Computed values

formula	symmetry	theory	result
V3W13SnBi	I4mm	DFT-r2SCAN	volume 16.9 Å³ per atom
RbAlTe2	I4/mcm	r2SCAN+rVV10	calculated band gap 2.22 eV